Computed values

Cd5ZnTe6 (P31m), (10-10) surface, 13.6 Å film by r2SCAN meta-GGA → γ_surf 0.24 J m-2
Pd2Au2Al (I4/mmm), (001) surface, 9.0 Å film by DFT (PBEsol) → γ_surf 1.19 J m-2
molybdenum diphosphide (#36), (100) facet, film thickness 9.4 Å by MS-PBEl (remark: doubtful: it includes the strain energy of another functional's geometry) → γ_surf 2.34 J m-2
SrSbO2Cl (#11), (010) facet, film thickness 12.5 Å by DFT (PBEsol) → γ_surf 0.45 J m-2
LaScPd2 (#123), (110) facet, film thickness 9.5 Å by DFT-LDA (remark: doubtful: it includes the strain energy of another functional's geometry) → γ_surf 1.09 J m-2
strontium stannate (#63), (110) facet, film thickness 12.2 Å by HSE06 hybrid DFT → γ_surf 1.04 J m-2
V4W (#166), (10-11) facet, film thickness 10.6 Å by LDA (VWN) (remark: doubtful: it includes the strain energy of another functional's geometry) → γ_surf 3.16 J m-2
In6Al7 (#166), (10-11) facet, film thickness 4.8 Å by DFT (PBEsol) → γ_surf 0.72 J m-2
TiTaFeCo (#216), (110) facet, film thickness 6.3 Å by r²SCAN+rVV10 (remark: doubtful) → γ_surf 2.84 J m-2
ScZrNi2 (Fm-3m), (110) surface, 4.5 Å film by r2SCAN meta-GGA → γ_surf 1.37 J m-2
LaNi4In6 (I-42m), (001) surface, 9.5 Å film by PET-OMat-S (machine-learned potential) → γ_surf 1.05 J m-2
WSi2C3 (#44), (010) facet, film thickness 19.1 Å by HSE06 hybrid DFT (remark: doubtful: it includes the strain energy of another functional's geometry) → γ_surf 1.31 J m-2